Simulation summary

crystal  symmetry  system  method  largest shift of a host atom [Å]
Zr2TiGeO8  Imm2  neutral O interstitial, 36-atom cell  DFT (r2SCAN)  0.545
Bi2Se3  No. 2  neutral Cu interstitial defect, 30-atom cell  DFT (r2SCAN)  0.239
Ag2PdO2  C2/m  neutral O vacancy, 35-atom cell  DFT (r2SCAN)  0.404
Mg2SeTe  No. 160  neutral Se self-interstitial, 52-atom cell  hybrid DFT (HSE06)  1.225
HfSn4S3Se7  No. 156  neutral H interstitial defect, 45-atom cell  r2SCAN+D3(BJ)  0.337
Sc2Hf2Zr  R-3m  neutral Hf interstitial, 35-atom cell  DFT (r2SCAN)  2.342
B5N4P  No. 44  neutral Li interstitial defect, 70-atom cell  DFT (r2SCAN)  0.176
Mg3Hf2  No. 166  neutral Mg self-interstitial, 35-atom cell  DFT (r2SCAN)  0.684